Computed values

trigonal Al₂Pt₂Ir (P3̄m1, #164), under 10 GPa pressure by vdW-DF3-opt1 => D(E) averaged from about 0.2 eV below to about 0.2 eV above EF 0.230 states/eV per atom
cubic GaCoFeTi (F4̄3m, #216), in the TiFeCoAl lattice by vdW-DF2 => D(E) averaged from about 0.2 eV below to about 0.2 eV above EF 0.229 states/eV per atom, avg. Fermi velocity vF 2.035 10⁵ m/s, highest spin moment of any atom 0.000 μB
cubic TlSr (Pm3̄m, #221) by DFT-PBEsol => D(E) averaged from about 0.2 eV below to about 0.2 eV above EF 0.586 states/eV per atom, avg. Fermi velocity vF 7.577 10⁵ m/s
orthorhombic AgIrCa (Imma, #74) by vdW-DF-cx => D(E) averaged from about 0.2 eV below to about 0.2 eV above EF 0.807 states/eV per atom
orthorhombic GaV₅ (Cmmm, #65) by DFT-HSE06 => D(E) averaged from about 0.2 eV below to about 0.2 eV above EF 0.561 states/eV per atom
LiCu2N2 (I4/mmm) by DFT-PBEsol => D(E) averaged from about 0.2 eV below to about 0.2 eV above EF 0.215 states/eV per atom
orthorhombic ZrSi₂CGe₂ (Imm2, #44), biaxial ε∥ = +1.5%, (100) plane by HISS => D(E) averaged from about 0.2 eV below to about 0.2 eV above EF 0.284 states/eV per atom, average in-plane normal stress (+ tensile, − compressive) 3.872 GPa
orthorhombic Al₂Ti (Pmmn, #59) by DFT-PBEsol => D(E) averaged from about 0.2 eV below to about 0.2 eV above EF 0.704 states/eV per atom, direction-averaged Drude plasma frequency 5.309 eV, (ρλ)_avg over directions 9.732 10⁻¹⁶ Ω m²
orthorhombic Zr₂NbC (Cmcm, #63), biaxial ε∥ = +3%, (010) plane by DFT-r2SCAN => D(E) averaged from about 0.2 eV below to about 0.2 eV above EF 0.883 states/eV per atom, E_strained − E_unstrained 25.09 meV per atom, average in-plane normal stress (+ tensile, − compressive) 7.597 GPa
CdSbAs (P3m1) by mBEEF => D(E) averaged from about 0.2 eV below to about 0.2 eV above EF 0.361 states/eV per atom, avg. Fermi velocity vF 8.378 10⁵ m/s
orthorhombic Zn₂Ta₃Zr (Fmm2, #42) by r2SCAN+SOC => D(E) averaged from about 0.2 eV below to about 0.2 eV above EF 0.773 states/eV per atom
Y3PdZn2 (P-3m1) by HSE12s => D(E) averaged from about 0.2 eV below to about 0.2 eV above EF 0.485 states/eV per atom
In3NSb2 (P3m1) by DFT-HSE06 => D(E) averaged from about 0.2 eV below to about 0.2 eV above EF 0.147 states/eV per atom
monoclinic Sn₃TeS₃Se₂ (Cm, #8) by rVV10 => D(E) averaged from about 0.2 eV below to about 0.2 eV above EF 0.145 states/eV per atom, G_Hill 14.35 GPa, E_Hill 37.69 GPa, Poisson's ratio (Hill) 0.313
trigonal Pt₂TiSe₄Te₂ (P3̄m1, #164) by v2-sregTM => D(E) averaged from about 0.2 eV below to about 0.2 eV above EF 0.347 states/eV per atom, DOS spin polarization near EF 49.98 %, highest spin moment of any atom 0.229 μB
Pb2BiNbO6 (P4/mmm) by r2SCAN+rVV10 => D(E) averaged from about 0.2 eV below to about 0.2 eV above EF 0.188 states/eV per atom
trigonal Ga₂Fe₂S₅ (P3̄m1, #164) by rVV10 (remark: not the ground state) => D(E) averaged from about 0.2 eV below to about 0.2 eV above EF 0.835 states/eV per atom, DOS spin polarization near EF -64.00 %, highest spin moment of any atom 3.241 μB
tetragonal Ru₇Ag (P4/mmm, #123) by DFT (LDA) => D(E) averaged from about 0.2 eV below to about 0.2 eV above EF 1.028 states/eV per atom
tetragonal Cr₂SrC₂ (I4/mmm, #139), (001) biaxial strain, ε∥ = +1%, ε⊥ = 0 by r2SCAN+rVV10 => D(E) averaged from about 0.2 eV below to about 0.2 eV above EF 0.440 states/eV per atom, DOS spin polarization near EF 24.07 %, highest spin moment of any atom 1.849 μB
hexagonal Cu₂Ag (P6₃/mmc, #194) by DFT-PBEsol => D(E) averaged from about 0.2 eV below to about 0.2 eV above EF 0.291 states/eV per atom, direction-averaged Drude plasma frequency 8.452 eV, Drude plasma frequency for light polarized in the basal plane 8.493 eV, intraband plasma frequency ωp (E ∥ c) 8.368 eV, (ρλ)_avg over directions 7.794 10⁻¹⁶ Ω m², bulk resistivity × MFP, basal plane 7.553 10⁻¹⁶ Ω m²
tetragonal Ga₂PdIrSr (I4̄m2, #119) by DFT (LDA) => D(E) averaged from about 0.2 eV below to about 0.2 eV above EF 0.446 states/eV per atom
rhombohedral TaSrN₂ (R3̄m, #166), in the CaTaN₂ lattice by PBEsol+SOC => D(E) averaged from about 0.2 eV below to about 0.2 eV above EF 0.338 states/eV per atom, avg. Fermi velocity vF 5.831 10⁵ m/s
TiV6Ga (Amm2) by HSE03+SOC => D(E) averaged from about 0.2 eV below to about 0.2 eV above EF 0.935 states/eV per atom
hexagonal SnAuBa (P6₃/mmc, #194), biaxial ε∥ = -0.75%, (112̄0) plane by DFT-HSE06 => D(E) averaged from about 0.2 eV below to about 0.2 eV above EF 0.854 states/eV per atom, E_strained − E_unstrained 0.371 meV per atom, average in-plane normal stress (+ tensile, − compressive) -0.213 GPa
Sc3AuGa2 (P4/mmm) by DFT-PBEsol => D(E) averaged from about 0.2 eV below to about 0.2 eV above EF 0.750 states/eV per atom, G_Hill 35.38 GPa, E_Hill 94.21 GPa, elastic tensor component C11 113.9 GPa, elastic tensor component C12 91.65 GPa, elastic tensor component C13 77.06 GPa
tetragonal In₃CuSr (I4mm, #107), in the LaCuIn₃ lattice by DFT-r2SCAN => D(E) averaged from about 0.2 eV below to about 0.2 eV above EF 0.338 states/eV per atom, direction-averaged Drude plasma frequency 6.011 eV, Drude plasma frequency for light polarized in the basal plane 6.054 eV, intraband plasma frequency ωp (E ∥ c) 5.925 eV, (ρλ)_avg over directions 13.68 10⁻¹⁶ Ω m², bulk resistivity × MFP, basal plane 13.27 10⁻¹⁶ Ω m²
orthorhombic Ni₅Pt (Cmmm, #65) by DFT-PBEsol => D(E) averaged from about 0.2 eV below to about 0.2 eV above EF 1.601 states/eV per atom, DOS spin polarization near EF -73.58 %, highest spin moment of any atom 0.691 μB
monoclinic WLuCa₂O₆ (C2/m, #12) by AM05 => D(E) averaged from about 0.2 eV below to about 0.2 eV above EF 0.428 states/eV per atom
monoclinic La₂Y₂ON₃ (Pm, #6) by DFT-r2SCAN => D(E) averaged from about 0.2 eV below to about 0.2 eV above EF 0.183 states/eV per atom, G_Hill 89.46 GPa, E_Hill 223.2 GPa, Poisson's ratio (Hill) 0.247, polycrystalline longitudinal sound velocity 6.361 km s⁻¹, transverse sound velocity vt of the polycrystalline aggregate 3.685 km s⁻¹
δ-AuSn (P63/mmc), -0.5% uniaxial strain along [0001] by GAM => D(E) averaged from about 0.2 eV below to about 0.2 eV above EF 0.381 states/eV per atom, avg. Fermi velocity vF 10.74 10⁵ m/s, E_strained − E_unstrained 0.156 meV per atom, uniaxial tensile stress (negative in compression) -0.352 GPa
tetragonal Ga₅FeHf (P4/mmm, #123) by AM05 => D(E) averaged from about 0.2 eV below to about 0.2 eV above EF 0.382 states/eV per atom
cubic AgSnGe (F4̄3m, #216) by HSE12s => D(E) averaged from about 0.2 eV below to about 0.2 eV above EF 0.522 states/eV per atom